Relaxed structures from a DFT study of the reaction O-InCl2* + H2O → O-InCl(OH)* + HCl (co-reactant's ligand exchange; following O-H* + InCl3 → O-InCl2* + HCl; the grafted In is bonded to one O and one OH of the surface) on hydroxylated bixbyite In2O3(111), with 3.4 bridging OH per nm²

They can include metastable forms and reference structures, such as a clean host or a free molecule. Learned potentials proposed many of the starting structures, and made any amorphous part.

A slab (Cl2H13In49O79), relaxed in r2SCAN+rVV10 with the first 49 atoms held:
143
Lattice="14.3236 0 0 -7.1618 12.4046 0 0 0 27.5" pbc="T T F"
H 4.276 0.312 6.001
H 11.913 3.546 6
H 5.291 8.563 6
H 0.086 6.326 6.257
H -1.729 9.163 6.256
H 1.632 9.319 6.257
O 4.125 0.157 6.938
O 12.12 3.493 6.937
O 5.232 8.755 6.94
O -0.043 6.332 7.211
O 1.694 9.202 7.21
O -1.659 9.272 7.21
O 3.449 5.996 7.621
O -3.697 6.417 7.621
O 0.241 12.394 7.621
O 8.838 3.029 7.812
O 5.363 3.233 7.812
O 7.277 6.14 7.812
O 10.528 0.131 7.859
O 2.008 3.218 7.858
O 8.942 9.053 7.859
In -1.904 5.331 8.169
In 3.492 8.091 8.17
In -1.595 11.385 8.169
In 3.666 1.933 8.328
In 7.031 1.986 8.265
In 10.812 2.209 8.328
In 9.084 5.096 8.264
In 5.364 5.319 8.264
In 7 8.26 8.328
In -0.003 8.269 8.389
In 1.7 5.216 8.525
In -3.497 8.32 8.525
In 1.79 11.269 8.525
In 0.347 2.245 8.673
In -5.394 10.978 8.673
In 5.04 11.583 8.672
O 1.87 0.644 8.817
O 12.826 1.298 8.816
O 6.782 10.46 8.818
O -0.257 4.351 9.133
O 3.517 10.007 9.134
O -3.268 10.448 9.133
O 5.279 0.783 9.196
O 11.002 4.181 9.196
O 5.197 7.437 9.195
O -1.653 7.294 9.305
O 1.667 7.327 9.305
O -0.021 10.185 9.306
O 7.324 2.224 10.342
O 5.439 4.942 10.333
O 8.722 5.183 10.342
O 10.538 1.831 10.548
O 3.476 2.355 10.521
O 7.451 8.195 10.516
O 1.947 4.895 10.689
O -3.902 8.275 10.693
O 1.948 11.652 10.707
O 0.302 2.031 10.837
O -5.546 11.144 10.825
O 5.258 11.644 10.839
In 12.546 1.356 11.147
In 6.899 10.175 11.136
In 2.057 0.872 11.165
In 5.386 1.309 11.189
In 10.498 4.032 11.214
In 5.567 7.063 11.207
In 0.003 4.147 11.312
In -3.582 10.335 11.319
In 3.567 10.336 11.304
In 7.159 4.111 11.368
In 0.256 10.483 11.44
In 8.771 1.18 11.547
In 3.809 4.226 11.476
In 1.782 6.933 11.454
In 8.907 6.978 11.472
In -2.062 7.387 11.463
O -0.284 6.264 11.779
O 1.855 9.033 11.781
O -1.594 9.535 11.79
O -1.925 3.404 11.928
O 5.182 9.036 11.928
O -3.264 12.391 11.958
O 6.854 0.057 12.088
O 10.83 5.921 12.135
O 3.759 6.451 12.158
O 5.587 3.045 12.389
O 8.885 3.245 12.399
O 6.995 6.01 12.371
O 7.269 10.442 13.221
O 1.642 0.989 13.295
O 12.67 0.967 13.252
O 0.276 3.97 13.48
O 3.297 4.085 13.472
O 9.014 7.472 13.477
O -3.879 10.179 13.474
O 3.554 10.653 13.458
O 9.055 0.708 13.666
O 1.494 7.015 13.822
O -1.861 7.617 13.797
In 2.085 9.113 13.95
O 0.35 10.264 13.905
In -0.341 6.037 13.964
In -1.8 9.674 13.975
In -1.669 3.06 14.106
In 5.403 9.48 14.053
In -3.745 12.334 14.131
In 7.106 0.079 14.209
In 7.174 12.375 14.172
In 3.474 6.068 14.345
In 10.646 6.338 14.342
In 10.966 0.166 14.44
In 7.272 6.287 14.444
In 1.862 2.932 14.495
In 8.946 2.945 14.489
In 5.177 3.199 14.46
In 8.742 9.291 14.482
O -2.004 5.062 14.768
O -1.861 11.611 14.79
O 6.998 2.137 14.885
O 10.884 2.28 14.945
O 8.935 5.035 14.882
O 5.438 5.264 14.895
O 3.774 8.198 14.862
O 3.652 1.845 15.033
O 6.869 8.284 15.016
O 5.594 11.379 15.191
O -0.006 1.946 15.367
O -5.476 11.388 15.363
O 2.16 4.807 15.692
O -4.101 8.126 15.683
H -0.228 1.87 16.31
H 4.125 8.714 16.27
H -5.591 11.408 16.326
O 3.204 11.766 16.414
H -4.182 8.044 16.638
H 2.237 4.816 16.65
H 9.996 0.06 16.967
O 4.535 9.112 17.133
H 5.382 8.647 17.235
In 5.172 11.243 17.203
Cl 7.254 10.303 18.047
Cl 12.54 1.018 18.183

A slab (Cl2H13In49O79), relaxed in r2SCAN+rVV10 with the first 49 atoms held:
143
Lattice="14.3236 0 0 -7.1618 12.4046 0 0 0 27.5" pbc="T T F"
H 4.276 0.312 6.001
H 11.913 3.546 6
H 5.291 8.563 6
H 0.086 6.326 6.257
H -1.729 9.163 6.256
H 1.632 9.319 6.257
O 4.125 0.157 6.938
O 12.12 3.493 6.937
O 5.232 8.755 6.94
O -0.043 6.332 7.211
O 1.694 9.202 7.21
O -1.659 9.272 7.21
O 3.449 5.996 7.621
O -3.697 6.417 7.621
O 0.241 12.394 7.621
O 8.838 3.029 7.812
O 5.363 3.233 7.812
O 7.277 6.14 7.812
O 10.528 0.131 7.859
O 2.008 3.218 7.858
O 8.942 9.053 7.859
In -1.904 5.331 8.169
In 3.492 8.091 8.17
In -1.595 11.385 8.169
In 3.666 1.933 8.328
In 7.031 1.986 8.265
In 10.812 2.209 8.328
In 9.084 5.096 8.264
In 5.364 5.319 8.264
In 7 8.26 8.328
In -0.003 8.269 8.389
In 1.7 5.216 8.525
In -3.497 8.32 8.525
In 1.79 11.269 8.525
In 0.347 2.245 8.673
In -5.394 10.978 8.673
In 5.04 11.583 8.672
O 1.87 0.644 8.817
O 12.826 1.298 8.816
O 6.782 10.46 8.818
O -0.257 4.351 9.133
O 3.517 10.007 9.134
O -3.268 10.448 9.133
O 5.279 0.783 9.196
O 11.002 4.181 9.196
O 5.197 7.437 9.195
O -1.653 7.294 9.305
O 1.667 7.327 9.305
O -0.021 10.185 9.306
O 7.325 2.234 10.338
O 5.451 4.94 10.329
O 8.726 5.188 10.342
O 10.542 1.836 10.545
O 3.474 2.352 10.524
O 7.454 8.204 10.52
O 1.942 4.888 10.683
O -3.9 8.276 10.694
O 1.958 11.65 10.708
O 0.295 2.03 10.837
O -5.553 11.137 10.835
O 5.259 11.648 10.843
In 12.548 1.353 11.142
In 2.051 0.869 11.17
In 5.383 1.31 11.189
In 10.499 4.042 11.209
In 5.568 7.074 11.213
In 6.892 10.177 11.172
In 0.003 4.149 11.303
In -3.58 10.335 11.316
In 3.579 10.312 11.302
In 7.161 4.121 11.371
In 0.267 10.478 11.441
In 8.768 1.186 11.519
In 3.812 4.231 11.466
In 1.781 6.929 11.457
In 8.905 6.982 11.472
In -2.06 7.389 11.46
O -0.293 6.258 11.771
O 1.857 9.03 11.778
O -1.591 9.537 11.793
O -1.93 3.399 11.933
O 5.197 9.037 11.955
O -3.264 12.387 11.954
O 6.861 0.058 12.08
O 10.837 5.922 12.137
O 3.759 6.43 12.125
O 5.601 3.038 12.389
O 8.896 3.259 12.4
O 7.001 6.017 12.376
O 1.626 0.975 13.292
O 12.65 0.984 13.272
O 7.22 10.467 13.277
O 3.565 10.654 13.44
O 0.278 3.97 13.466
O 3.31 4.086 13.463
O 9.025 7.473 13.475
O -3.883 10.179 13.474
O 9.062 0.771 13.638
O 1.484 7.003 13.8
O -1.856 7.616 13.799
O 0.37 10.274 13.897
In -0.338 6.037 13.959
In 2.1 9.098 13.957
In -1.792 9.674 13.973
In -1.649 3.07 14.088
In -3.751 12.332 14.124
In 7.114 0.077 14.195
In 5.377 9.464 14.151
In 7.154 12.379 14.232
In 3.494 6.077 14.335
In 10.653 6.343 14.337
In 10.943 0.143 14.358
In 1.875 2.934 14.474
In 8.929 2.953 14.483
In 5.181 3.195 14.456
In 7.275 6.298 14.455
In 8.749 9.295 14.478
O -2 5.052 14.776
O 3.789 8.162 14.75
O -1.857 11.61 14.776
O 7.003 2.122 14.898
O 8.948 5.033 14.888
O 5.46 5.249 14.882
O 3.658 1.839 15.019
O 6.916 8.297 15.034
O 10.902 2.294 15.059
O 5.537 11.429 15.319
O 0.015 1.979 15.351
O -5.469 11.4 15.379
O 2.167 4.805 15.675
O -4.079 8.124 15.679
H -0.003 1.761 16.302
H -5.575 11.576 16.328
O 3.042 11.859 16.274
H 11.267 1.984 16.468
H 2.269 4.813 16.631
H -4.141 8.036 16.635
H 9.578 0.003 16.758
In 4.979 11.816 17.295
O 11.554 1.577 17.392
H 12.212 2.151 17.797
Cl 0.065 0.248 17.957
Cl 4.442 10.351 19.024

A slab (Cl2H13In49O79), relaxed in r2SCAN+rVV10 with the first 49 atoms held:
143
Lattice="14.3236 0 0 -7.1618 12.4046 0 0 0 27.5" pbc="T T F"
H 4.276 0.312 6.001
H 11.913 3.546 6
H 5.291 8.563 6
H 0.086 6.326 6.257
H -1.729 9.163 6.256
H 1.632 9.319 6.257
O 4.125 0.157 6.938
O 12.12 3.493 6.937
O 5.232 8.755 6.94
O -0.043 6.332 7.211
O 1.694 9.202 7.21
O -1.659 9.272 7.21
O 3.449 5.996 7.622
O -3.696 6.416 7.621
O 0.241 12.394 7.621
O 8.838 3.029 7.812
O 5.363 3.233 7.812
O 7.277 6.14 7.812
O 10.528 0.13 7.859
O 2.008 3.218 7.858
O 8.942 9.052 7.859
In -1.904 5.331 8.169
In 3.492 8.091 8.17
In -1.595 11.385 8.169
In 3.666 1.933 8.328
In 7.031 1.986 8.265
In 10.812 2.209 8.328
In 9.084 5.096 8.264
In 5.364 5.319 8.264
In 7 8.26 8.328
In -0.003 8.269 8.389
In 1.7 5.216 8.525
In -3.497 8.32 8.525
In 1.79 11.269 8.525
In 0.347 2.245 8.673
In -5.394 10.978 8.673
In 5.04 11.583 8.672
O 1.87 0.644 8.817
O 12.826 1.298 8.816
O 6.782 10.46 8.818
O -0.257 4.351 9.133
O 3.517 10.007 9.134
O -3.268 10.448 9.133
O 5.279 0.783 9.196
O 11.002 4.181 9.196
O 5.198 7.437 9.195
O -1.653 7.294 9.305
O 1.667 7.327 9.305
O -0.021 10.185 9.306
O 7.327 2.224 10.34
O 5.448 4.94 10.329
O 8.725 5.187 10.342
O 3.475 2.353 10.524
O 7.453 8.198 10.52
O 10.543 1.831 10.552
O 1.943 4.891 10.685
O -3.901 8.277 10.698
O 1.95 11.657 10.703
O 0.299 2.03 10.837
O -5.547 11.139 10.831
O 5.265 11.644 10.84
In 2.053 0.87 11.171
In 5.389 1.312 11.188
In 12.55 1.351 11.156
In 10.501 4.032 11.215
In 5.565 7.067 11.206
In 6.9 10.177 11.152
In 0.002 4.148 11.307
In -3.573 10.339 11.312
In 3.569 10.34 11.305
In 7.161 4.114 11.365
In 0.265 10.483 11.44
In 8.773 1.183 11.545
In 3.81 4.229 11.47
In 1.78 6.933 11.453
In 8.906 6.979 11.472
In -2.061 7.389 11.463
O -0.29 6.263 11.773
O 1.859 9.035 11.776
O -1.589 9.539 11.789
O -1.925 3.398 11.934
O 5.189 9.043 11.933
O -3.259 12.39 11.951
O 6.858 0.058 12.087
O 10.825 5.924 12.14
O 3.759 6.435 12.125
O 5.594 3.045 12.387
O 8.885 3.254 12.398
O 6.994 6.015 12.375
O 1.633 0.962 13.298
O 12.682 0.95 13.268
O 7.262 10.422 13.258
O 3.545 10.685 13.448
O 0.284 3.973 13.468
O 3.311 4.091 13.472
O 8.994 7.469 13.487
O -3.87 10.186 13.471
O 9.057 0.728 13.667
O 1.49 7.01 13.807
O -1.863 7.622 13.791
In 2.104 9.106 13.949
O 0.364 10.266 13.905
In -0.335 6.04 13.96
In -1.781 9.678 13.97
In -1.651 3.066 14.108
In 5.364 9.481 14.07
In -3.741 12.341 14.118
In 7.111 0.084 14.206
In 7.16 12.358 14.23
In 3.49 6.082 14.332
In 10.656 6.335 14.339
In 10.974 0.184 14.437
In 7.287 6.267 14.446
In 1.87 2.934 14.484
In 8.953 2.941 14.485
In 5.182 3.201 14.457
In 8.773 9.302 14.465
O -1.991 5.069 14.771
O 3.806 8.175 14.756
O -1.857 11.613 14.783
O 7.003 2.141 14.888
O 10.901 2.304 14.939
O 8.953 5.033 14.889
O 5.459 5.263 14.896
O 3.658 1.843 15.022
O 6.901 8.287 15.087
O 0.014 1.961 15.343
O 5.572 11.323 15.261
O -5.471 11.385 15.394
O 2.167 4.809 15.675
O -4.093 8.124 15.677
H -0.107 1.789 16.295
H -5.559 11.546 16.345
H 6.441 8.709 16.391
O 3.261 11.908 16.408
H 2.218 4.828 16.635
H -4.116 8.059 16.636
H 9.85 0.001 16.999
O 6.109 9.202 17.263
In 5.086 11.163 17.302
H 5.64 8.584 17.834
Cl 14.023 0.266 17.979
Cl 3.955 10.4 19.242

A slab (ClH12In49O79), relaxed in r2SCAN+rVV10 with the first 49 atoms held:
141
Lattice="14.3236 0 0 -7.1618 12.4046 0 0 0 27.5" pbc="T T F"
H 4.276 0.312 6.001
H 11.913 3.546 6
H 5.291 8.563 6
H 0.086 6.326 6.257
H -1.729 9.163 6.256
H 1.632 9.319 6.257
O 4.125 0.157 6.938
O 12.12 3.493 6.937
O 5.232 8.755 6.94
O -0.043 6.332 7.211
O 1.694 9.202 7.21
O -1.659 9.272 7.21
O 3.449 5.996 7.621
O -3.697 6.417 7.621
O 0.241 12.394 7.621
O 8.838 3.029 7.812
O 5.363 3.233 7.812
O 7.277 6.14 7.812
O 10.528 0.131 7.859
O 2.008 3.218 7.858
O 8.942 9.053 7.859
In -1.904 5.331 8.169
In 3.492 8.091 8.17
In -1.595 11.385 8.169
In 3.666 1.933 8.328
In 7.031 1.986 8.265
In 10.812 2.209 8.328
In 9.084 5.096 8.264
In 5.364 5.319 8.264
In 7 8.26 8.328
In -0.003 8.269 8.389
In 1.7 5.216 8.525
In -3.497 8.32 8.525
In 1.79 11.269 8.525
In 0.347 2.245 8.673
In -5.394 10.978 8.673
In 5.04 11.583 8.672
O 1.87 0.644 8.817
O 12.826 1.298 8.816
O 6.782 10.46 8.818
O -0.257 4.351 9.133
O 3.517 10.007 9.134
O -3.268 10.448 9.133
O 5.279 0.783 9.196
O 11.002 4.181 9.196
O 5.197 7.437 9.195
O -1.653 7.294 9.305
O 1.667 7.327 9.305
O -0.021 10.185 9.306
O 7.323 2.228 10.339
O 5.445 4.941 10.329
O 8.724 5.186 10.34
O 10.54 1.832 10.549
O 3.476 2.354 10.521
O 7.45 8.205 10.522
O 1.941 4.888 10.684
O -3.9 8.276 10.693
O 1.956 11.652 10.711
O 0.299 2.029 10.836
O -5.55 11.139 10.832
O 5.259 11.646 10.842
In 12.549 1.355 11.144
In 2.056 0.871 11.162
In 5.388 1.312 11.186
In 10.502 4.032 11.213
In 5.564 7.076 11.212
In 6.894 10.179 11.165
In 0.002 4.146 11.308
In -3.579 10.335 11.313
In 3.577 10.334 11.317
In 7.156 4.12 11.365
In 0.265 10.482 11.44
In 8.767 1.184 11.533
In 3.809 4.229 11.471
In 1.781 6.929 11.453
In 8.905 6.978 11.465
In -2.06 7.388 11.46
O -0.29 6.26 11.769
O 1.864 9.036 11.777
O -1.59 9.54 11.789
O -1.923 3.395 11.935
O -3.259 12.388 11.947
O 5.19 9.046 11.96
O 6.856 0.056 12.085
O 10.838 5.916 12.131
O 3.758 6.432 12.129
O 5.593 3.042 12.387
O 8.882 3.254 12.389
O 6.997 6.019 12.373
O 1.643 0.981 13.286
O 12.671 0.955 13.259
O 7.25 10.46 13.264
O 0.279 3.972 13.474
O 3.302 4.082 13.471
O 9.032 7.47 13.465
O -3.878 10.187 13.473
O 3.558 10.678 13.486
O 9.052 0.731 13.654
O 1.486 7.001 13.798
O -1.86 7.622 13.788
In 2.098 9.091 13.944
O 0.366 10.265 13.91
In -0.339 6.04 13.957
In -1.789 9.677 13.97
In -1.649 3.072 14.112
In 5.384 9.448 14.137
In -3.739 12.343 14.109
In 7.109 0.083 14.205
In 7.169 12.382 14.204
In 3.49 6.075 14.336
In 10.655 6.338 14.331
In 10.967 0.198 14.383
In 1.863 2.932 14.491
In 8.935 2.964 14.472
In 5.176 3.199 14.455
In 7.274 6.294 14.45
In 8.756 9.29 14.458
O -1.994 5.073 14.779
O 3.785 8.164 14.76
O -1.858 11.612 14.784
O 7 2.138 14.888
O 10.885 2.322 14.934
O 8.941 5.046 14.89
O 5.454 5.254 14.886
O 3.654 1.84 15.035
O 6.925 8.293 15.033
O 0.001 1.946 15.348
O 5.583 11.353 15.293
O -5.463 11.412 15.387
O 2.166 4.806 15.685
O -4.077 8.135 15.677
H -0.184 1.738 16.296
H -5.462 11.577 16.337
O 3.282 12.345 16.524
H 2.255 4.82 16.642
H -4.175 8.022 16.627
H 10.263 0.85 16.796
In 5.133 11.652 17.268
O 13.594 0.772 17.645
H 13.763 0.951 18.574
Cl 4.961 9.995 18.883

A slab (ClH12In49O79), relaxed in r2SCAN+rVV10 with the first 49 atoms held:
141
Lattice="14.3236 0 0 -7.1618 12.4046 0 0 0 27.5" pbc="T T F"
H 4.276 0.312 6.001
H 11.913 3.546 6
H 5.291 8.563 6
H 0.086 6.326 6.257
H -1.729 9.163 6.256
H 1.632 9.319 6.257
O 4.125 0.157 6.938
O 12.12 3.493 6.937
O 5.232 8.755 6.94
O -0.043 6.332 7.211
O 1.694 9.202 7.21
O -1.659 9.272 7.21
O 3.449 5.996 7.621
O -3.697 6.417 7.621
O 0.241 12.394 7.621
O 8.838 3.029 7.812
O 5.363 3.233 7.812
O 7.277 6.14 7.812
O 10.528 0.131 7.859
O 2.008 3.218 7.858
O 8.942 9.053 7.859
In -1.904 5.331 8.169
In 3.492 8.091 8.17
In -1.595 11.385 8.169
In 3.666 1.933 8.328
In 7.031 1.986 8.265
In 10.812 2.209 8.328
In 9.084 5.096 8.264
In 5.364 5.319 8.264
In 7 8.26 8.328
In -0.003 8.269 8.389
In 1.7 5.216 8.525
In -3.497 8.32 8.525
In 1.79 11.269 8.525
In 0.347 2.245 8.673
In -5.394 10.978 8.673
In 5.04 11.583 8.672
O 1.87 0.644 8.817
O 12.826 1.298 8.816
O 6.782 10.46 8.818
O -0.257 4.351 9.133
O 3.517 10.007 9.134
O -3.268 10.448 9.133
O 5.279 0.783 9.196
O 11.002 4.181 9.196
O 5.197 7.437 9.195
O -1.653 7.294 9.305
O 1.667 7.327 9.305
O -0.021 10.185 9.306
O 7.322 2.232 10.339
O 5.446 4.94 10.331
O 8.724 5.186 10.34
O 10.539 1.834 10.544
O 3.475 2.354 10.524
O 7.451 8.207 10.524
O 1.944 4.89 10.683
O -3.9 8.276 10.693
O 1.957 11.651 10.71
O 0.298 2.03 10.836
O -5.553 11.139 10.835
O 5.259 11.644 10.84
In 12.547 1.354 11.135
In 2.052 0.871 11.168
In 5.384 1.314 11.186
In 10.501 4.036 11.211
In 5.565 7.077 11.214
In 6.893 10.18 11.174
In 0.005 4.148 11.306
In -3.579 10.335 11.313
In 3.58 10.325 11.313
In 7.158 4.12 11.37
In 0.267 10.48 11.44
In 8.765 1.186 11.524
In 3.81 4.231 11.474
In 1.782 6.93 11.455
In 8.905 6.979 11.466
In -2.06 7.388 11.459
O -0.29 6.261 11.769
O 1.863 9.034 11.779
O -1.591 9.538 11.79
O -1.925 3.396 11.928
O -3.263 12.389 11.949
O 5.196 9.044 11.966
O 6.853 0.056 12.079
O 10.838 5.919 12.13
O 3.759 6.433 12.13
O 5.597 3.039 12.392
O 8.89 3.255 12.396
O 6.998 6.018 12.373
O 12.654 0.957 13.247
O 1.634 0.981 13.296
O 7.236 10.472 13.28
O 0.285 3.974 13.466
O 3.307 4.084 13.474
O 9.03 7.469 13.467
O -3.88 10.182 13.47
O 3.564 10.67 13.471
O 9.049 0.746 13.641
O 1.485 7.004 13.8
O -1.858 7.618 13.793
O 0.366 10.27 13.902
In -0.338 6.035 13.957
In 2.099 9.096 13.951
In -1.791 9.675 13.97
In -1.649 3.062 14.092
In -3.744 12.341 14.109
In 7.105 0.082 14.195
In 5.38 9.463 14.157
In 7.152 12.393 14.216
In 3.492 6.078 14.338
In 10.656 6.338 14.331
In 10.949 0.184 14.367
In 1.864 2.937 14.496
In 8.95 2.955 14.481
In 5.181 3.197 14.46
In 7.276 6.293 14.451
In 8.753 9.29 14.46
O -1.998 5.058 14.766
O 3.784 8.166 14.765
O -1.861 11.611 14.781
O 7.008 2.13 14.9
O 8.947 5.039 14.888
O 5.458 5.252 14.888
O 3.655 1.839 15.033
O 10.902 2.29 14.994
O 6.922 8.293 15.028
O -0.005 1.951 15.341
O 5.558 11.405 15.319
O -5.459 11.404 15.391
O 2.163 4.808 15.682
O -4.078 8.133 15.678
H -0.383 1.838 16.254
H -5.4 11.525 16.346
O 3.06 12.008 16.395
H 2.228 4.827 16.641
H -4.175 8.019 16.628
H 9.672 0.283 16.801
H 12.01 1.929 16.977
In 4.996 11.862 17.256
O 12.708 1.414 17.414
Cl 5.439 10.355 18.95

A slab (ClH12In49O79), relaxed in r2SCAN+rVV10 with the first 49 atoms held:
141
Lattice="14.3236 0 0 -7.1618 12.4046 0 0 0 27.5" pbc="T T F"
H 4.276 0.312 6.001
H 11.913 3.546 6
H 5.291 8.563 6
H 0.086 6.326 6.257
H -1.729 9.163 6.256
H 1.632 9.319 6.257
O 4.125 0.157 6.938
O 12.12 3.493 6.937
O 5.232 8.755 6.94
O -0.043 6.332 7.211
O 1.694 9.202 7.21
O -1.659 9.272 7.21
O 3.449 5.996 7.621
O -3.697 6.417 7.621
O 0.241 12.394 7.621
O 8.838 3.029 7.812
O 5.363 3.233 7.812
O 7.277 6.14 7.812
O 10.528 0.131 7.859
O 2.008 3.218 7.858
O 8.942 9.053 7.859
In -1.904 5.331 8.169
In 3.492 8.091 8.17
In -1.595 11.385 8.169
In 3.666 1.933 8.328
In 7.031 1.986 8.265
In 10.812 2.209 8.328
In 9.084 5.096 8.264
In 5.364 5.319 8.264
In 7 8.26 8.328
In -0.003 8.269 8.389
In 1.7 5.216 8.525
In -3.497 8.32 8.525
In 1.79 11.269 8.525
In 0.347 2.245 8.673
In -5.394 10.978 8.673
In 5.04 11.583 8.672
O 1.87 0.644 8.817
O 12.826 1.298 8.816
O 6.782 10.46 8.818
O -0.257 4.351 9.133
O 3.517 10.007 9.134
O -3.268 10.448 9.133
O 5.279 0.783 9.196
O 11.002 4.181 9.196
O 5.197 7.437 9.195
O -1.653 7.294 9.305
O 1.667 7.327 9.305
O -0.021 10.185 9.306
O 7.324 2.227 10.339
O 5.449 4.941 10.328
O 8.724 5.186 10.34
O 3.475 2.353 10.522
O 7.451 8.204 10.522
O 10.542 1.831 10.551
O 1.941 4.888 10.683
O -3.9 8.277 10.694
O 1.955 11.653 10.709
O 0.299 2.029 10.837
O -5.55 11.14 10.832
O 5.26 11.647 10.844
In 12.55 1.353 11.147
In 2.053 0.87 11.167
In 5.388 1.311 11.187
In 10.5 4.033 11.211
In 5.565 7.075 11.211
In 6.895 10.179 11.164
In 0.002 4.147 11.306
In -3.579 10.336 11.314
In 3.575 10.334 11.316
In 7.158 4.119 11.366
In 0.265 10.482 11.44
In 8.767 1.183 11.535
In 3.811 4.23 11.467
In 1.782 6.929 11.453
In 8.906 6.978 11.466
In -2.06 7.389 11.46
O -0.291 6.259 11.769
O 1.862 9.035 11.775
O -1.591 9.541 11.79
O -1.925 3.395 11.931
O 5.191 9.046 11.954
O -3.262 12.389 11.95
O 6.856 0.057 12.087
O 10.838 5.916 12.131
O 3.759 6.431 12.124
O 5.594 3.042 12.385
O 8.884 3.254 12.39
O 6.998 6.019 12.373
O 1.634 0.975 13.295
O 12.681 0.96 13.269
O 7.252 10.455 13.264
O 0.277 3.967 13.473
O 3.307 4.085 13.466
O 9.031 7.47 13.467
O -3.879 10.187 13.475
O 3.553 10.68 13.48
O 9.055 0.734 13.654
O 1.486 7 13.796
O -1.859 7.622 13.787
In 2.098 9.092 13.944
O 0.365 10.265 13.908
In -0.338 6.041 13.957
In -1.787 9.677 13.971
In -1.658 3.078 14.101
In 5.385 9.443 14.128
In -3.74 12.341 14.112
In 7.113 0.082 14.207
In 7.164 12.368 14.219
In 3.492 6.074 14.334
In 10.656 6.338 14.331
In 10.969 0.198 14.389
In 1.87 2.934 14.48
In 8.938 2.96 14.474
In 5.181 3.199 14.454
In 7.276 6.293 14.451
In 8.757 9.288 14.461
O 3.789 8.16 14.743
O -1.992 5.073 14.778
O -1.857 11.612 14.783
O 7.002 2.137 14.889
O 10.89 2.32 14.938
O 8.944 5.044 14.889
O 5.456 5.253 14.887
O 3.656 1.842 15.028
O 6.926 8.292 15.041
O 5.568 11.342 15.288
O 0.01 1.95 15.359
O -5.467 11.407 15.396
O 2.166 4.803 15.678
O -4.074 8.132 15.676
H -0.124 1.827 16.313
H -5.474 11.568 16.348
O 3.243 12.299 16.507
H 2.244 4.822 16.636
H -4.144 8.03 16.63
H 10.25 0.789 16.832
In 4.995 11.406 17.267
Cl 13.753 0.524 18.206
O 4.457 9.808 18.306
H 5.201 9.393 18.75

A slab (ClH12In49O79), relaxed in r2SCAN+rVV10 with the first 49 atoms held:
141
Lattice="14.3236 0 0 -7.1618 12.4046 0 0 0 27.5" pbc="T T F"
H 4.276 0.312 6.001
H 11.913 3.546 6
H 5.291 8.563 6
H 0.086 6.326 6.257
H -1.729 9.163 6.256
H 1.632 9.319 6.257
O 4.125 0.157 6.938
O 12.12 3.493 6.937
O 5.232 8.755 6.94
O -0.043 6.332 7.211
O 1.694 9.202 7.21
O -1.659 9.272 7.21
O 3.449 5.996 7.622
O -3.696 6.416 7.621
O 0.241 12.394 7.621
O 8.838 3.029 7.812
O 5.363 3.233 7.812
O 7.277 6.14 7.812
O 10.528 0.13 7.859
O 2.008 3.218 7.858
O 8.942 9.052 7.859
In -1.904 5.331 8.169
In 3.492 8.091 8.17
In -1.595 11.385 8.169
In 3.666 1.933 8.328
In 7.031 1.986 8.265
In 10.812 2.209 8.328
In 9.084 5.096 8.264
In 5.364 5.319 8.264
In 7 8.26 8.328
In -0.003 8.269 8.389
In 1.7 5.216 8.525
In -3.497 8.32 8.525
In 1.79 11.269 8.525
In 0.347 2.245 8.673
In -5.394 10.978 8.673
In 5.04 11.583 8.672
O 1.87 0.644 8.817
O 12.826 1.298 8.816
O 6.782 10.46 8.818
O -0.257 4.351 9.133
O 3.517 10.007 9.134
O -3.268 10.448 9.133
O 5.279 0.783 9.196
O 11.002 4.181 9.196
O 5.198 7.437 9.195
O -1.653 7.294 9.305
O 1.667 7.327 9.305
O -0.021 10.185 9.306
O 7.324 2.228 10.338
O 5.445 4.941 10.329
O 8.724 5.186 10.339
O 10.541 1.832 10.549
O 3.476 2.354 10.521
O 7.45 8.205 10.522
O 1.941 4.888 10.684
O -3.901 8.276 10.693
O 1.956 11.653 10.711
O 0.299 2.03 10.836
O -5.55 11.139 10.832
O 5.26 11.646 10.842
In 12.549 1.355 11.144
In 2.056 0.871 11.163
In 5.388 1.312 11.186
In 10.502 4.033 11.213
In 5.564 7.076 11.212
In 6.894 10.179 11.165
In 0.002 4.147 11.308
In -3.578 10.335 11.313
In 3.577 10.334 11.317
In 7.156 4.12 11.364
In 0.265 10.482 11.44
In 8.767 1.184 11.534
In 3.809 4.229 11.471
In 1.781 6.929 11.453
In 8.905 6.978 11.465
In -2.061 7.388 11.46
O -0.29 6.26 11.769
O 1.864 9.036 11.777
O -1.59 9.54 11.789
O -1.923 3.395 11.934
O -3.259 12.388 11.948
O 5.19 9.046 11.96
O 6.856 0.057 12.086
O 10.838 5.916 12.131
O 3.758 6.432 12.129
O 5.592 3.043 12.386
O 8.882 3.254 12.389
O 6.997 6.018 12.372
O 1.642 0.981 13.286
O 12.671 0.956 13.26
O 7.251 10.46 13.263
O 0.279 3.972 13.474
O 3.302 4.082 13.47
O 9.032 7.47 13.465
O -3.878 10.186 13.473
O 3.557 10.678 13.486
O 9.052 0.732 13.654
O 1.485 7.001 13.797
O -1.859 7.622 13.787
In 2.098 9.091 13.943
O 0.366 10.265 13.908
In -0.34 6.041 13.957
In -1.789 9.677 13.97
In -1.65 3.073 14.111
In 5.384 9.448 14.137
In -3.739 12.342 14.109
In 7.109 0.084 14.205
In 7.169 12.381 14.204
In 3.489 6.074 14.337
In 10.655 6.339 14.332
In 10.967 0.198 14.383
In 1.863 2.931 14.491
In 8.935 2.963 14.472
In 5.175 3.199 14.455
In 7.274 6.294 14.45
In 8.756 9.289 14.457
O -1.994 5.073 14.78
O 3.785 8.163 14.758
O -1.858 11.612 14.784
O 7 2.138 14.887
O 10.886 2.324 14.934
O 8.941 5.046 14.888
O 5.454 5.253 14.883
O 3.654 1.84 15.036
O 6.925 8.293 15.032
O 0.002 1.946 15.348
O 5.582 11.352 15.292
O -5.463 11.412 15.387
O 2.168 4.805 15.685
O -4.078 8.133 15.678
H -0.179 1.738 16.297
H -5.465 11.579 16.337
O 3.291 12.365 16.527
H 2.253 4.823 16.642
H -4.174 8.02 16.628
H 10.296 0.879 16.783
In 5.135 11.65 17.268
O 13.61 0.756 17.65
H 13.777 0.932 18.579
Cl 4.94 9.984 18.871
